Simulation summary

With r2SCAN, we obtain for monoclinic Rb2(H3PO4)(SeO4) [Pc] an energy offset between the first and second valence bands of 0.00 eV.
With HSE06, we obtain for monoclinic Rb2LiBP2 [C2/m] a calculated E_g^dir of 2.49 eV and a calculated fundamental gap including spin–orbit effects of 2.39 eV.
With r2SCAN+U, we obtain for monoclinic nickel palladium fluoride (Ni2PdF8) [C2/m] a mean-field ordering temperature of 62 K and a Curie–Weiss θ of -57 K.
With r2SCAN shifted to the HSE06 gap, we obtain for tetragonal lithium silver palladium chloride (LiAgPdCl6) [P42nm] a zero-frequency electronic refractive index of 3.03, a high-frequency relative permittivity of 9.17, a 589 nm refractive index of 2.30, a long-wavelength birefringence of 0.561, a birefringence at 589 nm of 0.530 and a direct absorption onset at α = 1 μm⁻¹ of 1.14 eV.
With r2SCAN, we obtain for orthorhombic Ba3Pt2Zn2 intermetallic [Immm] an energy width ΔE of the hyperbolic window of 0.00 eV and a mean interband ε″ (800–2500 nm) of 26.
Calculations on NaInAl2Br8 [P-3m1] with r2SCAN+rVV10 yield a shortest Al–Br distance of 2.27 Å, a shortest Na–Br distance of 2.93 Å and a shortest In–Br distance of 3.36 Å.
Calculations on LaTiB4 [P6/mmm] with r2SCAN yield a NN B–B separation of 1.80 Å, a shortest Ti–B distance of 2.39 Å and a shortest La–B distance of 2.93 Å.
Calculations on trigonal sodium thallium neptunium fluoride (NaTlNpF6) [P-31c] with r2SCAN+U yield a modulus of the Np atomic spin moment with SO coupling of 2.45 μB and a net μ_spin (SOC) of 2.87 μB per formula unit.
Calculations on monoclinic hafnium palladium germanide (Hf2PdGe2) [C2/m] with r2SCAN yield a L* value of 76, a redness (a*) of -2, a CIELAB yellow-blue coordinate b* of 5 and a colour coordinate C* (CIELAB) of 5.
Calculations on tetragonal Ba2AgIn intermetallic [P4/mmm] with r2SCAN yield a volume-normalised absorption cross-section of a small spherical particle in water over 400–700 nm of 31 μm²/μm³ and a volume-normalised absorption cross-section of a small spherical particle in water over 700–1350 nm of 8.0 μm²/μm³.
With r2SCAN shifted to the HSE06 gap, we obtain for trigonal Cs2Al2Sb2O7 [P-3m1] a direct absorption onset at α = 1 μm⁻¹ of 4.82 eV, a calculated onset–gap separation (E_onset − E_gap) of 0.10 eV, a direct absorption onset at α = 10 μm⁻¹ of 4.92 eV, a direct optical absorption coefficient α at λ = 589 nm of 0.00 per μm and an ideal solar cell efficiency for a 0.5 μm thick absorber with direct absorption only of 0.0 %.
With r2SCAN+rVV10, we obtain for orthorhombic cesium copper antimonide (Cs2CuSb) [Cmcm] a Cu NQCC (absolute value) of 47.8 MHz, a highest nuclear quadrupole resonance frequency of copper of 24.1 MHz, an electric field gradient V_zz at Sb of -2.39 ×10²¹ V/m², a quadrupole asymmetry parameter for antimony of 0.47, a Sb NQCC (absolute value) of 31.4 MHz and a highest nuclear quadrupole resonance frequency of antimony of 9.07 MHz.